- FeVO4 (iron vanadium oxide) [I4_1md]: r2SCAN+U with spin-orbit coupling canting angle 0.00 °, canting-induced net magnetic moment per magnetic atom 0.000 μB